Computed values

When a surface N atom (bonded to 3 Al, and to Ti of the adsorbate; level with the adsorbate-free surface's top heavy atom; one of 2 alike) beside intact adsorbed TiCl4 on clean AlN(10-10) surface (adsorbed at a surface density of 1.08 × 10¹⁴ per cm²) is calculated with r2SCAN+rVV10 (remark: partly dissociated, with a bond stretched by over 18%), the min. N-Al bond distance is 1.88 angstrom, the distance from N to its farthest bonded Al neighbor is 1.97 angstrom and the substrate–adsorbate bond distance d(N–Ti) is 1.94 angstrom. When gaseous MoH2F3 (name: trifluorodihydridomolybdenum) is calculated with ωB97X-D3(BJ), the net atomic charge of molybdenum in the Hirshfeld scheme is 0.84 e, the Hirshfeld charge per H atom is -0.05 e, the lowest F Hirshfeld atomic charge is -0.27 e, the maximum Hirshfeld partial charge among the F atoms is -0.23 e, the Mo Hirshfeld spin population is 0.85 and the unpaired spin population on each hydrogen from Hirshfeld analysis is 0.00. We ran optB88-vdW//rev-vdW-DF2 on the reaction Rh(cyclo[CH2CH2CHCHCH2CHCHCH])(Cp)* → Rh(Cp)* + cyclo[CH2CH2CHCHCH2CHCHCH]* on Rh(211) (remark: this method puts whole depositions too far uphill) and found that its reaction energy for separately adsorbed reactants and products is -0.75 eV. We ran r2SCAN with HSE06 band edges on Ti at a substitutional site in Si (remark: this method missed its lab check) and found that its only stable charge state is 0.00 e. When a freestanding Hf<sub>0.5</sub>Zr<sub>0.5</sub>O<sub>2</sub> membrane with (011) faces and 8 cation layers, derived from the monoclinic P21/c polymorph (Hf and Zr ordered on alternate planes, bare slab with its in-plane cell relaxed, areas taken before relaxation) is calculated with one-shot HSE06 on r2SCAN+rVV10 orbitals and geometries (remark: this method missed its lab check; the k-mesh can miss a band edge), the ionisation energy I from bulk E<sub>v</sub> (mean of top and bottom faces) is 7.16 eV. When rutile TiO2 ((101) film strained 25% of the way to the lattice of WO2, space group P1) is calculated with HSE06 on r2SCAN+rVV10 geometries (remark: not checked against measurements; its symmetry isn't settled), the calculated E<sub>g</sub> is 3.4 eV. We ran r2SCAN+rVV10 on a single Mo adatom on one pseudomorphic layer of Rh grown on Ir(111) (remark: not checked against measurements; the program warned about an electronic state; the added element's arrangement is assumed) and found that its adatom migration barrier for hopping in the most favourable direction is 0.510 eV. We ran optB88-vdW//rev-vdW-DF2 on the reaction Ru(dmbd)(CO)* → Ru(dmbd)* + CO* on Ru(0001) (dmbd: 2,3-dimethylbutadiene) (remark: the same calculation in rev-vdW-DF2 missed its lab check) and found that its reaction barrier measured from the adsorbed reactant is 0.19 eV. When 3-hexyne adsorbed on bare platinum(111) (surface cell area 1.07 nm²) is calculated with transition-state theory on r2SCAN+rVV10 (remark: its electronic state is in doubt), the molecular desorption activation energy from the local Arrhenius slope at 250 °C is 3.21 eV, the log₁₀ of the Arrhenius prefactor for desorption of the intact molecule, in s⁻¹, at 250 °C is 18.9, the log10 of the molecular desorption rate constant in s⁻¹ at 150 °C is -19.3, the log10 of the molecular desorption rate constant in s⁻¹ at 250 °C is -12.0, the log10 of the molecular desorption rate constant in s⁻¹ at 350 °C is -7.1 and the log10 of the molecular desorption rate constant in s⁻¹ at 450 °C is -3.5. When substitutional Ni on the Si site in zinc blende SiC (total spin moment of 1 μB in the +1 charge state and 2 μB in the 0 charge state) is calculated with hybrid DFT (HSE06) (remark: such values missed their lab check), the Franck–Condon energy E<sub>FC</sub> in final charge state +1, from the ground-state geometry of initial charge state 0 is 0.27 eV, the Huang-Rhys parameter for charge state +1, from the relaxed geometry of charge state 0 is 4.3, the effective harmonic phonon energy of the q = +1 potential energy curve in the +1/0 configuration coordinate diagram is 51 meV, the Franck–Condon energy E<sub>FC</sub> in final charge state 0, from the ground-state geometry of initial charge state +1 is 0.29 eV, the Huang-Rhys parameter for charge state 0, from the relaxed geometry of charge state +1 is 4.5 and the effective harmonic phonon energy of the q = 0 potential energy curve in the +1/0 configuration coordinate diagram is 55 meV. We ran LAK ΔSCF on r2SCAN geometries on an In atom (with a share of the trapped electrons; neighbours O at 2.14, 2.20, 2.27 and 2.35 Å; nearest metal Zn at 2.58 Å; 3.4 Å from the defect) at an O vacancy holding one H (charge -1; as H on metal; the missing O was bonded to 1 In, 1 Ga and 1 Zn; nearest metals Ga at 2.1 Å, Zn at 2.3 Å, Zn at 3.1 Å, In at 3.4 Å and Zn at 3.5 Å) in a-In–Ga–Zn–O with cation ratio In:Ga:Zn = 1:3:6 (remark: not checked against measurements; a learned potential made the glass; it may ionize in a larger cell; metals trap two of the electrons, and in HSE06 such forms are almost never as stable as charge +1; without the cell's charged background, about 0.2 eV higher per unit of positive charge) and found that its XPS chemical shift ΔE<sub>b</sub> of the In 3d level relative to its mean in the defect-free film is -0.91 eV. We ran rev-vdW-DF2 on the decomposition of surface-bound BH<sub>2</sub>F to surface-bound BH<sub>2</sub> and fluorine adatom on W(110) (remark: not checked against measurements) and found that its reaction energy for separately adsorbed reactants and products is -0.21 eV.